LaTa2O6 [C2/m]
functional: r2SCAN meta-GGA
B_0: 141 GPa